DFT results

GGA-PBEsol predicts that ZnAs (Pbca) (remark: without LO-TO splitting) has a highest optical phonon frequency at Γ of 252 1/cm. HSEsol gives Ta₂VCo₂Cu (No. 12) (remark: without LO-TO splitting) a highest optical phonon frequency at Γ of 364 1/cm. PET-OMat-S (machine-learned potential) gives LaScC (Pmmn) (remark: without LO-TO splitting) a highest optical phonon frequency at Γ of 431 1/cm. SevenNet-0 (machine-learned potential) gives WO3 (Pbcn) (at 12 GPa) (remark: without LO-TO splitting) a highest optical phonon frequency at Γ of 1055 1/cm. r²SCAN gives NaSr2RbCl6 (R3) (remark: without LO-TO splitting) a highest optical phonon frequency at Γ of 235 1/cm. r²SCAN+D3(BJ) gives SiHF3 (Cmc21) (at 3 GPa) (remark: without LO-TO splitting) a highest optical phonon frequency at Γ of 2437 1/cm. GGA-PBEsol predicts that ZrNbCGa (No. 164) (remark: without LO-TO splitting) has a highest optical phonon frequency at Γ of 628 1/cm. PET-OMat-S (machine-learned potential) gives Mo2VRh (P4/mmm) (remark: without LO-TO splitting) a highest optical phonon frequency at Γ of 271 1/cm.